Computed values

Formula & Space group & Theory & Remark & Energy relative to the Cm ordering with 0% unlike pairs [meV/atom] \\
\hline
Al2InGaSe2S2 & P1 & LDA & doubtful: it includes the strain energy of another functional's geometry & -3.637 \\